Simulation summary

- ferroelectric orthorhombic hafnium(IV) oxide, (Y(Hf) + Mg(Hf)) complex, in its lowest form at each charge: HSE06 (remark: the supercell may bias an open shell's anisotropy; not checked against measurements) lowest principal value of the force dipole tensor at defect charge q = 0 (positive when it dilates the crystal) -0.3 eV, P2 (q = 0), elastic dipole tensor eigenvalue with P1 ≤ P2 ≤ P3 (positive for expansion) 13.6 eV, highest principal component of the elastic dipole tensor, P_max (charge state 0, positive for expansion of the host) 20.5 eV
- low quartz (silicon(IV) oxide), (Liᵢ + Mg(Si)) complex, in its lowest form at each charge: HSE06 (remark: the spin is unsure; the supercell may bias an open shell's anisotropy; not checked against measurements) P_min (q = +1, EF at VBM), lowest principal value of the elastic dipole tensor Pij (P > 0 for expansion) 0.5 eV, intermediate principal value of the force dipole tensor (elastic dipole, positive for dilation of the crystal) in the +1 charge state, EF at the valence band top 2.9 eV, largest principal value of the elastic dipole tensor in charge state +1 with the Fermi level at the VBM (positive for lattice expansion) 8.8 eV
- gallium mononitride (GaN), (Fe(Ga) + Ca(Ga)) complex, in its lowest form at each charge: HSE06 (remark: not checked against measurements) lowest principal value of the force dipole tensor at defect charge q = 0 (positive when it dilates the crystal) 9.2 eV, P2 (q = 0), elastic dipole tensor eigenvalue with P1 ≤ P2 ≤ P3 (positive for expansion) 14.8 eV, highest principal component of the elastic dipole tensor, P_max (charge state 0, positive for expansion of the host) 15.2 eV
- beta-gallium sesquioxide (space group #12), (Zn(Ga) + S(O)) complex, in its lowest form at each charge: DD-r2SCAN (remark: not checked against measurements) P_min (q = -1, EF at VBM), lowest principal value of the elastic dipole tensor Pij (P > 0 for expansion) 13.4 eV, intermediate principal value of the force dipole tensor (elastic dipole, positive for dilation of the crystal) in the -1 charge state, EF at the valence band top 17.5 eV, largest principal value of the elastic dipole tensor in charge state -1 with the Fermi level at the VBM (positive for lattice expansion) 19.3 eV
- 4H-carborundum, (Nᵢ + P(Si)) complex, in its lowest form at each charge: HSE06 (remark: not checked against measurements) P_min (q = +1, EF at VBM), lowest principal value of the elastic dipole tensor Pij (P > 0 for expansion) 2.3 eV, intermediate principal value of the force dipole tensor (elastic dipole, positive for dilation of the crystal) in the +1 charge state, EF at the valence band top 5.8 eV, largest principal value of the elastic dipole tensor in charge state +1 with the Fermi level at the VBM (positive for lattice expansion) 29.2 eV
- monoclinic zirconium(IV) oxide (space group #14), (Ga(Zr) + C(O)) complex, in its lowest form at each charge: r²SCAN (remark: not checked against measurements) P_min (q = -3, EF at VBM), lowest principal value of the elastic dipole tensor Pij (P > 0 for expansion) 0.2 eV, intermediate principal value of the force dipole tensor (elastic dipole, positive for dilation of the crystal) in the -3 charge state, EF at the valence band top 9.3 eV, largest principal value of the elastic dipole tensor in charge state -3 with the Fermi level at the VBM (positive for lattice expansion) 22.6 eV
- Si2N2O (space group Cmc21), B on Si's site next to N on O's site, in its lowest form at each charge: DD-r2SCAN (remark: the supercell may bias an open shell's anisotropy; not checked against measurements) P_min (q = -1, EF at VBM), lowest principal value of the elastic dipole tensor Pij (P > 0 for expansion) -4.7 eV, intermediate principal value of the force dipole tensor (elastic dipole, positive for dilation of the crystal) in the -1 charge state, EF at the valence band top -3.7 eV, largest principal value of the elastic dipole tensor in charge state -1 with the Fermi level at the VBM (positive for lattice expansion) -0.5 eV
- indium monophosphide (InP), (v(In) + S(P)) complex, in its lowest form at each charge: HSE06 P_min (q = -2, EF at VBM), lowest principal value of the elastic dipole tensor Pij (P > 0 for expansion) -8.2 eV, intermediate principal value of the force dipole tensor (elastic dipole, positive for dilation of the crystal) in the -2 charge state, EF at the valence band top -8.2 eV, largest principal value of the elastic dipole tensor in charge state -2 with the Fermi level at the VBM (positive for lattice expansion) -6.7 eV
- rutile germanium(IV) oxide, (Si(Ge) + As(Ge)) complex, in its lowest form at each charge: DD-r2SCAN (remark: not checked against measurements) P_min (q = -1, EF at VBM), lowest principal value of the elastic dipole tensor Pij (P > 0 for expansion) 3.4 eV, intermediate principal value of the force dipole tensor (elastic dipole, positive for dilation of the crystal) in the -1 charge state, EF at the valence band top 14.6 eV, largest principal value of the elastic dipole tensor in charge state -1 with the Fermi level at the VBM (positive for lattice expansion) 15.0 eV
- elemental silicon (Si), (Se(Si) + Bi(Si)) complex, in its lowest form at each charge: r²SCAN lowest principal value of the force dipole tensor at defect charge q = 0 (positive when it dilates the crystal) 8.7 eV, P2 (q = 0), elastic dipole tensor eigenvalue with P1 ≤ P2 ≤ P3 (positive for expansion) 8.7 eV, highest principal component of the elastic dipole tensor, P_max (charge state 0, positive for expansion of the host) 15.6 eV
- ordered Hf₀.₅Zr₀.₅O₂ (space group #7), (Sc(Hf) + F(O)) complex, an ordered alloy, in its lowest form at each charge: DD-r2SCAN (remark: not checked against measurements) lowest principal value of the force dipole tensor at defect charge q = 0 (positive when it dilates the crystal) -2.1 eV, P2 (q = 0), elastic dipole tensor eigenvalue with P1 ≤ P2 ≤ P3 (positive for expansion) 1.0 eV, highest principal component of the elastic dipole tensor, P_max (charge state 0, positive for expansion of the host) 2.4 eV
- tetragonal hafnium(IV) silicate (HfSiO₄) (space group #141), (Y(Hf) + F(O)) complex, in its lowest form at each charge: HSEsol (remark: the supercell may bias an open shell's anisotropy; not checked against measurements) P_min (q = +1, EF at VBM), lowest principal value of the elastic dipole tensor Pij (P > 0 for expansion) 11.0 eV, intermediate principal value of the force dipole tensor (elastic dipole, positive for dilation of the crystal) in the +1 charge state, EF at the valence band top 13.1 eV, largest principal value of the elastic dipole tensor in charge state +1 with the Fermi level at the VBM (positive for lattice expansion) 18.2 eV
- theta-aluminum(III) oxide, (v(Al) + Zn(Al)) complex, in the lowest form on its migration path: r²SCAN (remark: the pair may not be bound; a rival form or path lies close; not checked against measurements) P_min (q = -4, EF at VBM), lowest principal value of the elastic dipole tensor Pij (P > 0 for expansion) -5.0 eV, intermediate principal value of the force dipole tensor (elastic dipole, positive for dilation of the crystal) in the -4 charge state, EF at the valence band top 9.5 eV, largest principal value of the elastic dipole tensor in charge state -4 with the Fermi level at the VBM (positive for lattice expansion) 19.3 eV
- rutile SnO2 (space group P42/mnm), interstitial Mn, in the lowest form on its migration path: r²SCAN (remark: the supercell may bias an open shell's anisotropy; not checked against measurements) P_min (q = +2, EF at VBM), lowest principal value of the elastic dipole tensor Pij (P > 0 for expansion) 10.4 eV, intermediate principal value of the force dipole tensor (elastic dipole, positive for dilation of the crystal) in the +2 charge state, EF at the valence band top 14.4 eV, largest principal value of the elastic dipole tensor in charge state +2 with the Fermi level at the VBM (positive for lattice expansion) 19.5 eV
- aluminium nitride (AlN), (S(N) + C(N)) complex, in its lowest form at each charge: r²SCAN (remark: the pair may not be bound; not checked against measurements) P_min (q = +2, EF at VBM), lowest principal value of the elastic dipole tensor Pij (P > 0 for expansion) 5.7 eV, intermediate principal value of the force dipole tensor (elastic dipole, positive for dilation of the crystal) in the +2 charge state, EF at the valence band top 18.6 eV, largest principal value of the elastic dipole tensor in charge state +2 with the Fermi level at the VBM (positive for lattice expansion) 31.2 eV
- gallium monoarsenide (GaAs), (Hᵢ + v(Ga)) complex, in its lowest form at each charge: DD-r2SCAN P_min (q = -2, EF at VBM), lowest principal value of the elastic dipole tensor Pij (P > 0 for expansion) -5.0 eV, intermediate principal value of the force dipole tensor (elastic dipole, positive for dilation of the crystal) in the -2 charge state, EF at the valence band top -2.9 eV, largest principal value of the elastic dipole tensor in charge state -2 with the Fermi level at the VBM (positive for lattice expansion) -2.9 eV